DFT results

La3Co2Sn7 in P2/m, no. 10, Pt dopant on a Co site (PtCo), 1/4 substitution
functional: PBEsol
substitution energy: -1.01 eV

monoclinic Y2O3 in C2/m, Ge substituting for O (site 3 of 5), 1 in 27
functional: MACE-MPA-0 (machine-learned potential)
substitution energy: 8.88 eV